Computed values

melt-quenched amorphous InGaZnO$_4$ (quench rate 3 K/ps), O atom (bonded to 1 In, 1 Ga and 1 Zn; to 1 In, 1 Ga and 2 Zn without the defect; 2.45 Å from the defect) at an O vacancy holding two H (charge +2; as one H on metal and a hydroxyl; the missing O was bonded to 1 In, 1 Ga and 1 Zn; nearest metals In at 2.0 Å, Ga at 2.0 Å, Zn at 2.5 Å, Zn at 2.9 Å and Ga at 2.9 Å); LAK on r²SCAN geometries (remark: such values missed their lab check; a learned potential made the glass); ¹⁷O quadrupolar coupling constant C_Q -4.25 MHz
quartz (silicon dioxide) (space group #154), vacancy on the Si sublattice (V$_{Si}$), charge -1, spin 1/2, about C1 symmetry, nucleus: Si with 4 O at 1.61 to 1.64 Å, 1.64 Å from the atom with the most spin; HSE06 (remark: this charge is never the stable one; the isotropic part lacks core polarization); Si-29 contact hyperfine constant 40.0 MHz; A$_{dip}$(²⁹Si) (A∥ = A$_{iso}$ + 2A_dip) -1.17 MHz
ZnCl/Mo(110) adsorption system; rev-vdW-DF2 (remark: this method missed its lab check; some starts fell apart, so it may be short-lived); E$_f$ [reference phases: Zn(s), HCl(g), H$_2$(g)] -1.89 eV
amorphous HfO$_2$ surface with an OH density of 6.7 nm⁻², reaction O-H* + BuCHCH2 → O-(BuCHCH2·H)* (BuCHCH2 = 1-hexene), 1.19 nm² slab cell, gas phase at 10 Pa; transition-state theory on rev-vdW-DF2//r²SCAN+rVV10 (remark: this method missed its lab check on sticking probabilities; includes a surface proton's move; one patch of a glass that a learned potential made); log10 of the reverse rate constant in s⁻¹ at 250 °C 0.2
the gas-phase ion-pair formation e⁻ + Pd(allyl)(OH) → Pd(allyl)⁺ + OH⁻ + e⁻; PBE0-D3(BJ)//ωB97X-D3(BJ) (remark: not checked against measurements); minimum energy thermochemically required for the reaction at 0 K 8.07 eV
Si(111) whose top-layer Si atoms each carry one H, etch step Cl2(g) → Cl (on a further Si) + Cl (on a further Si), with the surface's Si-Si and Si-Si parted (the first reaction of Cl2 near the Ge-Si back bond of (*Si)GeCl3), in-plane supercell area: 1.15 nm2; r²SCAN+rVV10 (remark: not checked against measurements); adsorption energy before reaction (negative if bound) -0.27 eV; energy of the product relative to the separated reactants -0.84 eV
reaction Ru(cymene)(chd)* → Ru(cyclo[C(C(CH3)2)CHCHC(CH3)CHCH])(chd)* + H* on Ru(0001) precovered with 5.7 NH per nm², 1.59 nm² cell, chd: 1,3-cyclohexadiene, cymene: p-cymene; harmonic transition-state theory on RPBE//rev-vdW-DF2 (remark: the barrier may be too high, as the path starts above the reactants' lowest state; any barrier to entering the layer is left out; may be too fast, as any rise to the separated fragments isn't counted); log10(reaction probability per collision from the gas) at 300 °C, site blocking by the layer ignored -29.5
amorphous Ga2O3, O atom (bonded to 3 Ga at 1.84 to 1.91 Å) (the higher in coupling of 2 such), defect-free, quenched sample 1; HSE06 on r²SCAN geometries (remark: such values missed their lab check; a learned potential made the glass); ¹⁷O quadrupolar coupling constant C_Q 5.71 MHz
fluorinated α-Al2O3(0001), with 15.3 bridging F per nm², surface F atom (bonded to Si of the adsorbate; 2.2 Å above the adsorbate-free surface's top heavy atom) beside reacted SiH2 (turned into FH2Si (with F from the slab, on Al)), coverage 0.73 per nm²; r²SCAN on r²SCAN+rVV10 geometries (remark: other products may be lower); atoms-in-molecules (AIM) charge on F in the ground state -0.85 e; Bader charge of F with the core hole (hole charge included) -0.02 e
SiHOCH$_3$(ads) on HfSi(210) (Si-term., b < c < a); rev-vdW-DF2 (remark: this method missed its lab check); formation energy (gas-phase reference states: CH$_4$, H$_2$O, SiH$_4$, H$_2$) -0.70 eV
initially unpassivated copper (100) surface with chlorine adsorbed to an areal density of 15.8 atoms/nm², in-plane supercell area: 1.01 nm2; r²SCAN+rVV10 (remark: a rebuilt layer, which a real surface needn't reach; from a provisional projection); average back-bond ICOHP to Cu before surface modification (bonds that stay intact, surface Cu that receives 1 added Cl) -0.84 eV; ⟨ICOHP⟩ of intact Cu–Cu backbonds, after modification, surface Cu with 1 added Cl -0.84 eV
wurtzite ZnO (space group P63mc), In migration by the vacancy mechanism, path: the lowest for long-range travel within one plane, on Zn's site, paired with a vacancy of Zn, charge -1; HSE06 (remark: a rival form or path lies close; not checked against measurements); migration volume ΔV$_m$ = ∂E$_m$/∂P 2.1 Å3; slope of migration energy vs. tensile biaxial strain in the (001) plane 14 meV/%; lowest (signed) strain coefficient of the migration energy among orientations, under uniaxial tension along [100] 0 meV/%; upper limit over orientations of the slope of hopping barrier versus tensile strain, uniaxial loading along [100] 8 meV/%